First-principles data

an isolated pair of neutral Rb and Os atoms, lowest electronic state found, relative to the separate atoms by scalar-relativistic MP2 (remark: not checked against measurements) => pair interaction energy at an interatomic distance of 0.5 Å 3286.7 eV, pair interaction energy at an interatomic distance of 0.6 Å 1728.4 eV, pair interaction energy at an interatomic distance of 0.7 Å 987.2 eV, pair interaction energy at an interatomic distance of 0.8 Å 595.2 eV, pair interaction energy at an interatomic distance of 0.9 Å 366.8 eV, pair interaction energy at an interatomic distance of 1 Å 228.9 eV
isolated system of one neutral boron atom and one neutral antimony atom, lowest-energy state found, with respect to the isolated atoms by scalar-relativistic MP2 (remark: not checked against measurements) => pair interaction energy at an interatomic distance of 0.125 Å 11575.7 eV, pair interaction energy at an interatomic distance of 0.15 Å 8440.1 eV, pair interaction energy at an interatomic distance of 0.2 Å 4966.6 eV, pair interaction energy at an interatomic distance of 0.25 Å 3118.5 eV, pair interaction energy at an interatomic distance of 0.3 Å 2050.4 eV, pair interaction energy at an interatomic distance of 0.35 Å 1412.7 eV
isolated system of one neutral aluminum atom and one neutral mercury atom, lowest-energy state found, with respect to the isolated atoms by scalar-relativistic LDA (remark: not checked against measurements) => pair interaction energy at an interatomic distance of 0.6 Å 847.9 eV, pair interaction energy at an interatomic distance of 0.7 Å 505.7 eV, pair interaction energy at an interatomic distance of 0.8 Å 316.4 eV, pair interaction energy at an interatomic distance of 0.9 Å 201.8 eV, pair interaction energy at an interatomic distance of 1 Å 127.8 eV, pair interaction energy at an interatomic distance of 1.1 Å 81.73 eV
isolated system of one neutral bromine atom and one neutral iridium atom, lowest-energy state found, with respect to the isolated atoms by scalar-relativistic PBE0 (remark: not checked against measurements; lacks spin-orbit coupling, which matters here) => pair interaction energy at an interatomic distance of 1.8 Å 0.953 eV, pair interaction energy at an interatomic distance of 2 Å -2.114 eV, pair interaction energy at an interatomic distance of 2.2 Å -3.091 eV
an isolated pair of neutral K and Zr atoms, lowest electronic state found, relative to the separate atoms by scalar-relativistic PBE0 (remark: not checked against measurements) => pair interaction energy at an interatomic distance of 1.2 Å 61.00 eV, pair interaction energy at an interatomic distance of 1.3 Å 41.91 eV, pair interaction energy at an interatomic distance of 1.4 Å 28.99 eV, pair interaction energy at an interatomic distance of 1.5 Å 19.94 eV, pair interaction energy at an interatomic distance of 1.6 Å 13.65 eV, pair interaction energy at an interatomic distance of 1.8 Å 6.267 eV
an isolated pair of neutral Mg and Ag atoms, lowest electronic state found, relative to the separate atoms by scalar-relativistic PBE0 (remark: not checked against measurements) => pair interaction energy at an interatomic distance of 1.1 Å 62.61 eV, pair interaction energy at an interatomic distance of 1.2 Å 39.84 eV, pair interaction energy at an interatomic distance of 1.3 Å 25.62 eV, pair interaction energy at an interatomic distance of 1.4 Å 16.62 eV, pair interaction energy at an interatomic distance of 1.5 Å 10.81 eV, pair interaction energy at an interatomic distance of 1.6 Å 6.987 eV
isolated system of one neutral oxygen atom and one neutral selenium atom, lowest-energy state found, with respect to the isolated atoms by scalar-relativistic Hartree-Fock (remark: not checked against measurements) => pair interaction energy at an interatomic distance of 1 Å 36.94 eV, pair interaction energy at an interatomic distance of 1.1 Å 18.98 eV, pair interaction energy at an interatomic distance of 1.2 Å 8.715 eV, pair interaction energy at an interatomic distance of 1.3 Å 3.073 eV, pair interaction energy at an interatomic distance of 1.4 Å 0.190 eV, pair interaction energy at an interatomic distance of 1.5 Å -1.053 eV
isolated system of one neutral boron atom and one neutral chromium atom, lowest-energy state found, with respect to the isolated atoms by scalar-relativistic MP2 (remark: not checked against measurements) => pair interaction energy at an interatomic distance of 1.4 Å 0.518 eV, pair interaction energy at an interatomic distance of 1.5 Å 0.472 eV, pair interaction energy at an interatomic distance of 1.6 Å 0.463 eV
an isolated pair of neutral Pd and Ir atoms, lowest electronic state found, relative to the separate atoms by scalar-relativistic LDA (remark: not checked against measurements; lacks spin-orbit coupling, which matters here) => pair interaction energy at an interatomic distance of 1.8 Å 0.746 eV, pair interaction energy at an interatomic distance of 2 Å -2.782 eV, pair interaction energy at an interatomic distance of 2.2 Å -3.703 eV
isolated system of one neutral iron atom and one neutral xenon atom, lowest-energy state found, with respect to the isolated atoms by scalar-relativistic r²SCAN (remark: not checked against measurements) => pair interaction energy at an interatomic distance of 0.3 Å 8680.5 eV, pair interaction energy at an interatomic distance of 0.35 Å 5863.7 eV, pair interaction energy at an interatomic distance of 0.4 Å 4112.9 eV, pair interaction energy at an interatomic distance of 0.45 Å 2948.8 eV, pair interaction energy at an interatomic distance of 0.5 Å 2110.4 eV, pair interaction energy at an interatomic distance of 0.6 Å 1135.6 eV
isolated system of one neutral silver atom and one neutral lutetium atom, lowest-energy state found, with respect to the isolated atoms by scalar-relativistic LDA (remark: not checked against measurements) => pair interaction energy at an interatomic distance of 0.9 Å 376.8 eV, pair interaction energy at an interatomic distance of 1 Å 228.4 eV, pair interaction energy at an interatomic distance of 1.1 Å 141.8 eV, pair interaction energy at an interatomic distance of 1.2 Å 89.46 eV, pair interaction energy at an interatomic distance of 1.3 Å 56.80 eV, pair interaction energy at an interatomic distance of 1.4 Å 35.82 eV
isolated system of one neutral nitrogen atom and one neutral hafnium atom, lowest-energy state found, with respect to the isolated atoms by scalar-relativistic LDA (remark: not checked against measurements) => pair interaction energy at an interatomic distance of 0.5 Å 746.7 eV, pair interaction energy at an interatomic distance of 0.6 Å 409.7 eV, pair interaction energy at an interatomic distance of 0.7 Å 228.8 eV